DFT results

| compound | symmetry | case | theory | VBM depth below vacuum [eV] |
|---|---|---|---|---|
| (0 1 0)-oriented monoclinic AlInPSb surface | Cc | 12.7 Å thick layer | PBEsol | 5.01 |
| (1 0 0)-oriented orthorhombic potassium monophosphide surface | P212121 | 12.0 Å thick layer | PBEsol | 2.50 |